First-principles data

Calculations on orthorhombic CSe₂ (Pbcn, orthorhombic) (P = 2 GPa) with PET-MAD-S 1.6+D3(BJ) (machine-learned potential) yield a volume of 24.5 Å³ per atom. Calculations on orthorhombic Ta₂SnSe₄ (Imm2, orthorhombic) (under biaxial strain of +3.6% in the (100) plane) with GGA-PBEsol yield a volume of 24.2 Å³ per atom. Calculations on orthorhombic MnFe₄Pt₃Co₄ (Pmmm, orthorhombic) with GGA-PBEsol (remark: doubtful: it relaxed to a cell whose proportions differ from the given one's by over 8%) yield a volume of 12.2 Å³ per atom. Calculations on tetragonal NbW₄Co₅ (P4/mmm, tetragonal) with PET-OMat-S (machine-learned potential) yield a volume of 13.6 Å³ per atom. Calculations on TiFe2Al (P4/mmm) with MACE-MPA-0 (machine-learned potential) yield a volume of 12.3 Å³ per atom. Calculations on trigonal RbLiGeF₆ (P312, trigonal) with PBEsol+D3 yield a volume of 15.0 Å³ per atom. With SevenNet-0 (machine-learned potential), we obtain for VCu3 (P63/mmc) a volume of 12.1 Å³ per atom. Calculations on monoclinic Al₂Zr₂Se₃S₃ (Pm, monoclinic) with BEEF-vdW yield a volume of 21.5 Å³ per atom. Calculations on Ge2ZrF8 (C2/m) (+0.5% uniaxial strain along [010]) with rev-vdW-DF2 yield a volume of 15.8 Å³ per atom. With MACE-MPA-0 (machine-learned potential), we obtain for cubic NbWMn₂ (Pm-3m, cubic) a volume of 13.9 Å³ per atom. With SevenNet-l3i5 (machine-learned potential), we obtain for orthorhombic Nb₂V₂PdIn (Cmm2, orthorhombic) (-2.4% uniaxial deformation along [010]) (remark: doubtful: it relaxed to a cell whose proportions differ from the given one's by over 8%) a volume of 16.6 Å³ per atom. Calculations on monoclinic InGa₅Te₃Se₃ (Cm, monoclinic) with r2SCAN+D3(BJ) yield a volume of 28.6 Å³ per atom.